| compound | symmetry | system | theory | remark | result |
|---|---|---|---|---|---|
| Al3Ga5Sb8 | Cm, monoclinic | substitutional Sn on the Sb site (site 2 of 8), substitution level 1/24 | hybrid DFT (HSE06) | - | calculated widest gap near the Fermi level 0.728 eV; calculated gap between filled and empty levels 0.000 eV |
| TiHf2Pb3O9 | P3m1, trigonal | neutral Ti-on-Pb antisite (site 1 of 3), simulation box of 30 atoms | hybrid DFT (HSE06) | doubtful: the run may have ended in a false, metastable or unconverged electronic or spin state | calculated widest gap near the Fermi level 2.202 eV; calculated gap between filled and empty levels 1.742 eV |
| CuAuSeS3 | P2_1/m, monoclinic | - | DFT-PBEsol | - | bulk modulus 45 GPa |
| Cs2Li2TiO4 | P-1 | neutral O vacancy (site 3 of 4), 36-atom cell, from the pure elements | SevenNet-l3i5 (machine-learned potential) | - | formation energy 5.97 eV |
| InPtBa2O6 | Fm-3m, cubic | neutral B interstitial, simulation box of 30 atoms | DFT (LDA) | - | density of states within about 0.4 eV of the Fermi level 0.154 states/eV per atom |
| Pd3V | Pm-3m, cubic | - | hybrid DFT (HSE06) | doubtful: it includes the strain energy of another functional's geometry | formation energy -0.44 eV per atom |
| AlSc2Y | P4/mmm, tetragonal | neutral Sc-on-Al antisite, 32-site supercell, all Δμ = 0 relative to the elemental phases | DFT-PBEsol | - | formation energy 1.60 eV |
| copper peroxide | R-3m, rhombohedral | sheet, 2 ML | rev-vdW-DF2 | - | work function 7.86 eV |